Within LDA, BiI3 (P-3) (+3.6% biaxial strain in the (0001) plane, other dimensions held) is found to have an effective mass of electrons of 0.61 m0.
Within TPSS, M'-yttrium tantalate is found to have an effective mass of electrons of 1.71 m0.
Within GLLB-SC, a 2D form of ordered Sn₀.₃₇₅Ge₀.₆₂₅S₀.₅Se₀.₅ is found to have an effective mass of electrons of 0.20 m0.
Within GGA-PBEsol, AlBGaN₃ (P3m1, #156) is found to have an effective mass of electrons of 0.36 m0.
Within GGA-PBE, CO₄Sn (C2, #5) is found to have an effective mass of electrons of 0.69 m0.
ordered Sn₀.₅Si₀.₅O₂ (P2, #3) (-1.5% uniaxial strain along [100]) was studied in r²SCAN, where its effective mass of electrons equals 0.49 m0.
A 2D form of AsSSbTe₂ (+3% biaxial strain in its plane) was studied in GGA-PBEsol, where its effective mass of electrons equals 0.08 m0.
AlGaO₃ (R3, #146) (+0.75% biaxial strain in the (0001) plane) was studied in GGA-PBE, where its effective mass of electrons equals 0.31 m0.
Within PBE+U, Ba2SrTi3O9 (Cm) (-1% biaxial strain in the (001) plane) (remark: doubtful) is found to have an effective mass of electrons of 0.66 m0.
Within r²SCAN+D4, wurtzite GaP (P63mc) (+2.4% uniaxial strain along [11-20], other dimensions held) (remark: doubtful) is found to have an effective mass of electrons of 0.33 m0. In the lab, GaP (F-43m) shows an electron mass of 0.25 m_e (n-type, cyclotron mass, B along [100], pulsed-field cyclotron resonance).
Within r²SCAN, ClH₂La (P6/mmm, #191) is found to have an effective mass of electrons of 0.79 m0.
Within GGA-PBEsol, LaO₆Sc₂Y (P4/mmm, #123) is found to have an effective mass of electrons of 0.58 m0.
Within r²SCAN, ordered Mg₀.₂₅Cd₀.₂₅Zn₀.₅S (Amm2, #38) is found to have an effective mass of electrons of 0.20 m0.
Within GGA-PBEsol, MgO₃Zn₂ (Cmc2₁, #36) (-3% uniaxial strain along [010]) is found to have an effective mass of electrons of 0.23 m0.
Within MS2, PbSe (lead selenide) (I4/mmm, #139) is found to have an effective mass of electrons of 0.13 m0. As measured, PbSe (Fm-3m) has an electron mass of 0.07 m_e (300 K).
Within PBE+D3(BJ), FeOCl-type titanium nitride bromide (-0.75% biaxial strain in the (001) plane) (remark: doubtful) is found to have an effective mass of electrons of 0.31 m0.
Within GGA-PBEsol, a 2D form of Hf₂S₃Se₃Zr (+2% uniaxial strain along a shortest lattice vector) (remark: doubtful) is found to have an effective mass of electrons of 0.39 m0.
HfO₅W (Pmm2, #25) was studied in GGA-PBE, where its effective mass of electrons equals 0.66 m0.
Within TPSS, Pb2HfSnO6 (Pmm2) is found to have an effective mass of electrons of 0.33 m0.
Within optB88-vdW, Hf2SnO6 (P-3m1) is found to have an effective mass of electrons of 0.63 m0.
Within r²SCAN, Cs2NaYCl6 (Fm-3m) is found to have an effective mass of electrons of 1.38 m0.
Within GGA-PBEsol, alpha-Si3N4 (P31c) (+1.5% biaxial strain in the (11-20) plane) is found to have an effective mass of electrons of 0.68 m0. In experiments on Si3N4 (amorphous), the electron mass is 0.5 m_e (film, approximate value).
Within WC, AgCs₂F₆Y (Fm3̄m, #225) (+4.5% biaxial strain in the (110) plane, other dimensions held) is found to have an effective mass of electrons of 0.53 m0.
Within PBE+D3(BJ), SbSI (antimony sulfoiodide) (Pnma, #62) (+1.5% uniaxial strain along [001]) is found to have an effective mass of electrons of 0.33 m0.
Within GLLB-SC, Cd3HgS3Se (Pm) is found to have an effective mass of electrons of 0.11 m0.
Within GLLB-SC, AlAs₆Ga₅ (P3m1, #156) is found to have an effective mass of electrons of 0.04 m0.
SnBr₂ (tin(II) bromide) (Pnma, #62) was studied in GLLB-SC, where its effective mass of electrons equals 1.02 m0.
ordered Hf₀.₂₅Ti₀.₇₅O₂ (Cm, #8) (+2% biaxial strain in the (100) plane, other dimensions held) was studied in GGA-PBEsol, where its effective mass of electrons equals 0.70 m0.
YGaAl2N4 (C2/m) was studied in r²SCAN, where its effective mass of electrons equals 0.48 m0.
cubic perovskite barium titanate was studied in GGA-PBEsol, where its effective mass of electrons equals 0.55 m0. Measurements on BaTiO3 (P4mm) find an electron mass of 6.5 m_e (n-type).
PtS₄Zr (P2/m, #10) (+0.75% biaxial strain in the (100) plane) was studied in r²SCAN+D3(BJ), where its effective mass of electrons equals 0.46 m0.
Within GGA-PBE, K5AgS3 (P-62m) (+1% biaxial strain in the (0001) plane) is found to have an effective mass of electrons of 0.31 m0.